Within r²SCAN, the (210) surface of YRhAs [Pnma] is found to have an E_vac − EF of 3.81 eV.
Within r²SCAN, the Al4Ir2Sr (110) surface [I4/mcm] is found to have an E_vac − EF of 2.38 eV.